Computed values

At the DFT (r2SCAN) level, NiScEr (space group P6̄2m, no. 189) shows a density of 7.31 g/cm³, an energy above competing phases of 23 meV/atom and a states at Fermi level of 0.99 per eV per atom.
At the r²SCAN+rVV10 level, SnMgTe₂ (space group P3̄m1, no. 164) shows a density of 5.61 g/cm³ and a cohesive energy of 3.16 eV/atom.
According to DFT (r2SCAN), Ni₂MgSi₂ (space group I4/mmm, no. 139) has a density of 4.75 g/cm³, an energy above competing phases of 51 meV/atom, a cohesive energy of 4.47 eV/atom and a states at Fermi level of 0.47 per eV per atom.
According to r²SCAN+rVV10, In₄PbTe₃ (space group I4/mcm, no. 140) has a density of 7.13 g/cm³, an energy above competing phases of 71 meV/atom, a cohesive energy of 2.92 eV/atom and a states at Fermi level of 0.06 per eV per atom.